Simulation summary

At the ωB97X-D3(BJ) level, the transition state of the gas-phase ligand exchange Ru(EtCp)(dmpd) + AlCl3 → Ru(dmpd)Cl + Al(EtCp)Cl2 (singlet path, step 1 of 2; dmpd: 2,4-dimethylpentadienyl) shows a r_Ru–C (bond cleaved in the reaction) of 2.15 Å, a Mayer bond order (MBO) of the Ru–C bond cleaved during the reaction of 1.48, a r_Al–Cl (bond cleaved in the reaction) of 2.16 Å, a Mayer bond order (MBO) of the Al–Cl bond cleaved during the reaction of 0.88, a r(Ru–Cl) for the bond made in the reaction of 2.82 Å and a MBO of the Ru–Cl bond that forms in the reaction of 0.26. At the HSE06 hybrid DFT level, Fe on Ga's site next to Ge on Ga's site in wurtzite GaN in P63mc (charge +1, spin 5/2, about Cs symmetry, nucleus: Ga with 4 N at 1.94 to 1.95 Å, 3.18 Å from the atom with the most spin, mean of 2 alike) shows a net spin within the atom's Voronoi cell of 0.009 electrons, an integrated s spin density inside the atomic PAW sphere of 0.002 electrons, an integrated p spin density inside the atomic PAW sphere of 0.004 electrons and a d-orbital spin population in the atom's PAW sphere of 0.004 electrons. At the r²SCAN+rVV10 level, the reaction Hf-O + H2 → Hf-H + H-O of one molecule with one Hf-O bond in Hf2Si2O5N2 with an amorphous structure (Hf–O bond length 2.21 Å (one bond, chosen for a low-energy TS), attacked Hf 6-fold coordinated by O, leaving O 3-fold coordinated by Hf, bond angles 99° and 137° relative to the reacting bond, structure without the molecule, before it comes) (remark: a learned potential made the glass) shows a partial charge of the attacked hafnium from Bader analysis of 2.64 e and a q_Bader(leaving O) of -1.29 e. According to LAK on r²SCAN geometries, a Ga atom (bonded to 4 O; 1.78 Å from the defect) at an O vacancy (charge +2; the missing O was bonded to 3 Ga; nearest metals Ga at 1.8 Å, Ga at 1.8 Å, Ga at 2.3 Å, Zn at 3.3 Å and Zn at 3.4 Å) in amorphous gallium-zinc oxide (1:1 Ga:Zn) (remark: such values missed their lab check; a learned potential made the glass; includes a lasting rearrangement of the glass) has a NQCC C_Q for Ga-71 of 10.1 MHz. According to RPBE on rescaled r²SCAN geometries, an additional F atom in a-Ti42C17N41 (single periodic cell, highest barrier point of the easiest cell-spanning diffusion path, surrounded by Ti at 1.97 Å, Ti at 2.23 Å, N at 2.37 Å, static energies without ZPE) (remark: not checked against measurements; for H in metallic glasses such barriers are mostly above the measured ones; a learned potential made the glass) has an overall activation barrier per atom for permeation from F2 in the gas phase of -1.48 eV and an activation energy of the diffusion coefficient of 2.32 eV. At the HSE06 hybrid DFT level, H interstitial near the Ge(001) interface with HfO2 (0.1 Å into the Ge from interface 2, the lower (001) face of Ge against HfO2, bonded to 1 O at charge +1, bonded to 1 O at charge -1) (remark: one site in one model; the H stays a proton, with its electrons on the stack's own atoms) shows a spin-only total magnetic moment of the supercell, charge state -1 of 0.00 μ_B, a shortest bond length of the H atom, to O, charge state -1 of 0.970 Å and an intrinsic atomic orbital charge, H atom, q = -1 of 0.38 e. At the r²SCAN-D4/SMD//B3LYP-D4 level, the aqueous cleavage of the B-O bond of B(OH)F-OSi(OH)3 (a cluster model of borosilicate glass) by H3PO4 (3 further explicit waters, etchant at 1 mol/L, associative path) (remark: this method missed its lab check) shows a reactant-complex free energy at 25 °C, referenced to the free reactants of 2.0 kJ/mol and a ΔG(IM2) relative to isolated reactants (adduct, T = 25 °C) of 15.2 kJ/mol. At the rev-vdW-DF2 level, the band of the O-H stretch of hydrogen-bonded OH bonded to two Al and Ru (one mode per cell) at the reacting site after the step Ru(dmbd)(CO)3 → Ru(dmbd)(CO)2* + CO (dmbd = 2,3-dimethylbutadiene) on hydroxylated α-Al2O3(0001), with 15.3 bridging OH per nm² (1.4 nm² cell) (remark: not checked against measurements; the product may have lower forms) shows a per-cell infrared absorption intensity for light polarized normal to the surface of 22 km/mol. At the PBEsol on HSE06 geometries level, a pair made of a Hf substitutional on Al and a Zr substitutional on Al in 2H-aluminum nitride (charge -1, spin 1/2, about Cs symmetry, nucleus: Al with 4 N at 1.85 to 1.90 Å, 4.12 Å from the atom with the most spin, mean of 2 alike) shows a ²⁷Al quadrupolar coupling constant of -1.83 MHz and a net spin within the atom's Voronoi cell of 0.030 electrons. At the harmonic transition-state theory on r²SCAN+rVV10//rev-vdW-DF2 level, the reaction SiCH3* + H* → CH4* + Si* on Si-terminated tetragonal MoSi2(112) precovered with 14.5 O per nm² (slab area 1.24 × 10⁻¹⁴ cm² per cell) (remark: the same calculation in rev-vdW-DF2 missed its lab check on clean surfaces' barriers; the surface itself rearranges; the layer rearranges into a higher form than its reference, and a lower one may exist; the layer has a lower arrangement that the search missed; may include a further rebuilding of the surface) shows a log10 of the backward rate constant in site⁻¹ s⁻¹ at 300 °C and unit coverages of -2.3. According to harmonic transition-state theory on r²SCAN+rVV10//rev-vdW-DF2, Rh(cyclo-CCHCHCHCH)(CO)2* → Rh(CO)2* + cyclo-CCHCHCHCH* on Rh(100) (remark: the same calculation in rev-vdW-DF2 missed its lab check on barriers) has a log10 of the backward rate constant in site⁻¹ s⁻¹ at 300 °C and unit coverages of 11.6. At the optB88-vdW//rev-vdW-DF2 level, CH3NH2 on the Al-terminated (100) surface of NiAl (remark: the same calculation in rev-vdW-DF2 missed its lab check) shows an energy of adsorption (negative = exothermic) of -1.49 eV and a ΔE_f (vs. CH4(g), NH3(g), H2(g)) of -0.46 eV.